Computed values

SrCo₂CuO₄ (P4/mmm, No. 123) by DFT-r2SCAN -> density of states within about 0.4 eV of the Fermi level 0.281 states/eV per atom, spin polarisation near the Fermi level -66.24 %, largest spin moment on one atom 2.407 μB
SrCuAs (P-6m2) by DFT-r2SCAN -> density of states within about 0.4 eV of the Fermi level 0.198 states/eV per atom
Pt₂Ni₄Al₃Ge₃ (I4/mmm, No. 139) by DFT-HSE06 -> density of states within about 0.4 eV of the Fermi level 0.264 states/eV per atom
Ti6PdPt (Pm-3) by SCAN+rVV10 -> density of states within about 0.4 eV of the Fermi level 1.179 states/eV per atom, energy of mixing from Ti3Pt and Ti3Pd in the Pm-3n structure 2.196 meV/atom
Ca₃Y₂LuRh₆ (Cmmm, No. 65) by DFT-HSE06 -> density of states within about 0.4 eV of the Fermi level 0.280 states/eV per atom, highest zone-centre vibration of the computed cell 246.8 cm⁻¹, energy of mixing from CaYRh2 and CaLuRh2 in the P4/mmm structure 1.008 meV/atom
ordered SnCd₂Se₀.₅Te₂.₅ (P3m1, No. 156), in the Sn₂Ge₄SeTe₅ lattice by rev-vdW-DF2 (remark: doubtful) -> density of states within about 0.4 eV of the Fermi level 0.291 states/eV per atom
GaAl5N5P (P3m1) by DFT-r2SCAN -> density of states within about 0.4 eV of the Fermi level 0.075 states/eV per atom
CaAg₂Ge₂ (Fmmm, No. 69) by optB88-vdW -> density of states within about 0.4 eV of the Fermi level 0.319 states/eV per atom
Al5NP3Sb (Cm) by DFT-r2SCAN -> density of states within about 0.4 eV of the Fermi level 0.062 states/eV per atom, highest zone-centre vibration of the computed cell 662.2 cm⁻¹
Ga4PN3 (Pm-3m) by DFT-HSE06 -> density of states within about 0.4 eV of the Fermi level 0.220 states/eV per atom, highest zone-centre vibration of the computed cell 496.4 cm⁻¹
Zr2VN3 (C2/m) by AM05 -> density of states within about 0.4 eV of the Fermi level 0.507 states/eV per atom, spin polarisation near the Fermi level 24.47 %, largest spin moment on one atom 1.275 μB
Ni₂Cu₃Al₂ (C2/m, No. 12) by DFT-HSE06 -> density of states within about 0.4 eV of the Fermi level 0.263 states/eV per atom
BaSr3Cu4Sb4 (C2/m) by DFT (LDA) -> density of states within about 0.4 eV of the Fermi level 0.221 states/eV per atom
Sn5MgS4Te2 (P3m1), on the lattice of Cd5MgS4Te2 by DFT-PBEsol -> density of states within about 0.4 eV of the Fermi level 0.350 states/eV per atom
Sc₂TiRuAl₂ (I4mm, No. 107) by vdW-DF-cx -> density of states within about 0.4 eV of the Fermi level 0.540 states/eV per atom
ordered Mo₁.₅W₁.₅Pt (C2, No. 5) by DFT-r2SCAN -> density of states within about 0.4 eV of the Fermi level 0.750 states/eV per atom, highest zone-centre vibration of the computed cell 235.4 cm⁻¹, energy of mixing from Mo3Pt and W3Pt in the P2/m structure -0.374 meV/atom
ordered Nb₀.₅Ta₀.₅Al₅ (P312, No. 149) by DFT-r2SCAN -> density of states within about 0.4 eV of the Fermi level 0.514 states/eV per atom
ordered CaAuAgSi₀.₅Ge₁.₅ (C2, No. 5) by DFT-HSE06 -> density of states within about 0.4 eV of the Fermi level 0.254 states/eV per atom, energy of mixing from CaAuAgGe2 and CaAuAgSi2 in the I-4m2 structure -0.202 meV/atom
TaMo₃ (Immm, No. 71) by r²SCAN+SOC -> density of states within about 0.4 eV of the Fermi level 0.483 states/eV per atom
PdPtZn₁₀ (C2/m, No. 12) by AM05 -> density of states within about 0.4 eV of the Fermi level 0.246 states/eV per atom
In2Al5N4As3 (R3m) by DFT (LDA) -> density of states within about 0.4 eV of the Fermi level 0.240 states/eV per atom
Rh₃CuAl₂ (P4/mmm, No. 123) by DFT-PBEsol -> density of states within about 0.4 eV of the Fermi level 0.620 states/eV per atom
Ba₃Ti₂S₇ (I4/mmm, No. 139) by DFT (LDA) -> density of states within about 0.4 eV of the Fermi level 0.273 states/eV per atom
TaCoNi (Imma, No. 74) by DFT-r2SCAN -> density of states within about 0.4 eV of the Fermi level 1.097 states/eV per atom, highest zone-centre vibration of the computed cell 401.1 cm⁻¹